Task: estimate the LAK on r2SCAN geometries result for a Zn atom (bonded to 4 O; 3.88 Å from the defect) at an O vacancy (charge +2; the missing O was bonded to 2 In and 2 Zn; nearest metals In at 2.4 Å, Zn at 2.5 Å, Zn at 2.7 Å, In at 2.8 Å and Zn at 2.9 Å) in amorphous InZnO_x (In/Zn = 1/2) (remark: such values missed their lab check; a learned potential made the glass; includes a lasting rearrangement of the glass).
Answer: nuclear quadrupole coupling constant C_Q of ⁶⁷Zn 26.9 MHz

Task: estimate the PBEsol ΔSCF on r2SCAN+rVV10 geometries result for a Cl atom (bonded to In, and to Ir of the surface; one of 2 alike) of intact adsorbed InCl3 on bare (111)-oriented iridium surface (coverage = 0.98/nm2) (remark: not checked against measurements; at best metastable, as a reacted form is lower).
Answer: Cl 2p3/2 BE shift (after adding the work function of the surface without adsorbates, reference: Cl attached to In in InCl3 vapor) -2.42 eV